Simulation summary

the gas-phase ion-pair formation e⁻ + BMe2(OH) → BMe2⁺ + OH⁻ + e⁻ by r2SCAN-D4//ωB97X-D3(BJ) (remark: not checked against measurements) -> thermochemical threshold at 0 K 10.61 eV
the aqueous equilibrium [RuF3(H2O)3] ⇌ [RuF3(OH)(H2O)2]⁻ + H⁺ by PBE0-D3(BJ)/SMD//B3LYP-D4 with 12 explicit outer waters (remark: the same calculation in ωB97M-V/SMD missed its lab check; the method's mean absolute error on like measurements is 2.2 log units) -> negative base-10 logarithm of the acid dissociation constant at 25 °C 5.1
zinc-blende GaAs in F-43m, Cl on As's site, charge +2, no free-carrier scattering, 1e20 defects/cm³ by r2SCAN + T-matrix and Boltzmann transport (remark: this method missed its lab check on dopants that give free carriers; rough, as a distortion around the defect is nearly unstable) -> phonon thermal conductivity at room temperature with the defect's mass mismatch but unchanged force constants 39.1 W/mK
Pb2ZrTiO6 in R3m, interstitial As by HSE06 (remark: a lower state may be missing; a charge may not be stable; the host's gap is unsure; this method missed its lab check) -> transition level ε(+2/+3) measured from the VBM 2.40 eV, transition level ε(+2/+3) measured down from the CBM 1.53 eV, transition level ε(+1/+2) measured from the VBM 2.54 eV, transition level ε(+1/+2) measured down from the CBM 1.39 eV
SiO2/Si(001) interface, Si atom (bonded to 4 O at 1.57 to 1.77 Å; 2.5 Å from the defect's centre; 5.3 Å into the amorphous SiO2 from the interface) at a Si dangling bond (backed by three O) (charge +1; 3.4 Å into the amorphous SiO2 from the interface) in a stack by HSE06 ΔSCF (remark: atoms' shifts narrowly missed their lab check; one small model of the interface; the frozen core made Si's shifts 12% too large in test molecules; includes this model's interface dipole) -> ΔBE(Si 2p) vs. the interior mean of defect-free Si 6.00 eV
5-layer stack of WS2 in AbA CaC BcB CbC BaB stacking, bottom-up stacking notation, uppercase anions by rev-vdW-DF2 (remark: not checked against measurements) -> average electrostatic potential at the atoms of layer 2 relative to those of layer 1 (layers numbered from the bottom) 68.9 mV, average electrostatic potential at the atoms of layer 3 relative to those of layer 2 (layers numbered from the bottom) 60.7 mV, average electrostatic potential at the atoms of layer 4 relative to those of layer 3 (layers numbered from the bottom) -0.1 mV, average electrostatic potential at the atoms of layer 5 relative to those of layer 4 (layers numbered from the bottom) -68.3 mV
gas-phase DEA reaction TeOBr2 + e⁻ → TeOBr + Br⁻ by B2GP-PLYP-D3(BJ)//ωB97X-D3(BJ) (remark: not checked against measurements) -> thermochemical threshold at 0 K -1.12 eV
wurtzite GaN alloyed with Sc at 16.7% of the cation sites, (0001) film, equibiaxial strain -3%, one SQS realization, cell contents Ga40Sc8N48 by HSE06 on r2SCAN+rVV10 geometries (remark: this method missed its lab check) -> calculated band gap (counting any defect levels) 3.7 eV
ordered Ge0.25Si0.75 in P-4m2, #115, hafnium incorporated on the silicon sublattice, chemically ordered alloy, 2g lattice site, coordination shell of 2 Si and 2 Ge with mean radius 2.38 Å, chemical potential limit most favourable to the defect (Hf: -1.72 eV, Si: 0 eV, pure elements taken as zero) by r2SCAN with HSE06 band edges (remark: not checked against measurements) -> defect formation energy at the valence band maximum (q = +2) 4.31 eV, defect formation energy at the valence band maximum (q = +1) 4.02 eV, defect formation energy at the valence band maximum (q = 0) 3.86 eV, defect formation energy at mid-gap 3.86 eV
native copper oxide modeled as Cu2O(100) with 5.6 bridging OH nm⁻², inhibitor layer of aniline (bound by aniline + OH* → C6H6N* + H2O), A = 1.43 nm² per cell by HSE06-D3(BJ)//r2SCAN+rVV10 (remark: r2SCAN+rVV10 missed its lab check on layers' densities and losses) -> differential adsorption reaction energy per molecule, 0 → 0.7 molecules/nm² (negative = exothermic) -0.48 eV, differential adsorption reaction energy per molecule, 0.7 → 1.4 molecules/nm² (negative = exothermic) -0.58 eV, differential adsorption reaction energy per molecule, 1.4 → 2.1 molecules/nm² (negative = exothermic) -0.64 eV, differential adsorption reaction energy per molecule, 2.1 → 2.8 molecules/nm² (negative = exothermic) -0.75 eV, differential adsorption reaction energy per molecule, 2.8 → 3.5 molecules/nm² (negative = exothermic) -0.50 eV, differential adsorption reaction energy per molecule, 3.5 → 4.2 molecules/nm² (negative = exothermic) -0.71 eV
gaseous HfHF3, name: trifluorohydridohafnium by ωB97X-D3(BJ) -> zero point energy (ZPE) 0.330 eV, lowest harmonic vibrational wavenumber 152 cm⁻¹, highest harmonic frequency 1790 cm⁻¹
OH/Si(111) at 1 ML coverage (one OH on every topmost Si), etch step (*Si)3Si(OH) + HCl(g) → (*Si)3SiCl + H2O(g) (HCl replacing OH), simulation cell of 1.15 nm² by HSE06-D3(BJ)//r2SCAN+rVV10 with a ωB97M-V cluster correction (remark: r2SCAN+rVV10 missed its lab check on barriers; a higher saddle may lie on the way; a lower path may exist; the saddle covers only a later part of the step) -> kinetic barrier from the starting point of the reaction pathway 0.55 eV, barrier height relative to the separated reactants 0.12 eV